DFT results

We ran DD-r2SCANH+SOC on SrPbSn2O6 (space group R3) (+1.6% uniaxial strain along [0001]) and found that its theoretical band gap is 4.4 eV.

When SnNa2Br4 (space group Cmmm, no. 65) is calculated with DFT (LDA), the mean atomic volume is 28 A^3/atom.